First-principles data

Compound, Symmetry, Case, Functional, E_vac − EF [eV]
BaFe2Al9, P6/mmm, (20-21) surface, DFT (r2SCAN), 4.0
(20-1) monoclinic Pd5Si2 surface, "C2/c, monoclinic", -, DFT (r2SCAN), 5.0